| Crystal | Case | Theory | Remark | Result |
|---|---|---|---|---|
| hydroxylated monoclinic HfO2(-111), with 2.3 terminal OH and 2.3 bridging OH per nm² | reaction [C4H9S]* + HfCl4 → Cl* + [C4H9S]HfCl3* at a full inhibitor layer of butanethiol (bound by BuSH + OH* → C4H9S* + H2O; 3.8 per nm²), 1.31 nm² cell, gas at 10 Pa | transition-state theory on ωB97M-V//r2SCAN+rVV10 | not checked against measurements; from a constrained structure, not a true saddle; in the adsorbed product the ligand only bridges to the surface; the top may be a constrained point on the way into the layer; the top of the way in, as none of the reaction's own was located; with estimated vibrations | log10 of the backward rate constant (s⁻¹) at 250 °C -0.9 |
| bare TiN(100) | reaction [C4H11O3Si]* + Mo(CO)6 → [C4H11O3Si]Mo(CO)5* + CO at a full inhibitor layer of butyltrihydroxysilane (bound by Si(nBu)(OH)3 → SiC4H11O3* + ½ H2; 5.6 per nm²), less one molecule per cell,, 1.78 nm² cell, gas at 10 Pa | transition-state theory on rev-vdW-DF2//r2SCAN+rVV10 | not checked against measurements; a higher saddle may lie on the way; a structure isn't fully relaxed; from a constrained structure, not a true saddle; with estimated vibrations | log10 of the backward rate constant (s⁻¹) at 250 °C 3.8; log10 γ (γ = reaction probability per collision) at 250 °C -32.0 |
| clean tungsten (110) surface | reaction [C4H10O3Si]H* + HfCp(NMe2)3 → [C4H10O3Si]Hf(C5H5)(NMe2)2* + HNMe2 (HfCp(NMe2)3 = (cyclopentadienyl)tris(dimethylamido)hafnium) at a full inhibitor layer of butyltrihydroxysilane (bound by Si(nBu)(OH)3 → SiC4H11O3* + ½ H2; 5.4 per nm²), less one molecule per cell,, 1.48 nm² cell, gas at 10 Pa | transition-state theory on r2SCAN+rVV10 | not checked against measurements; a product has no bond to the surface, and might desorb; an unconfirmed saddle; the reference layer relaxed to a lower form; with estimated vibrations | log10 of the backward rate constant (s⁻¹) at 250 °C 6.1 |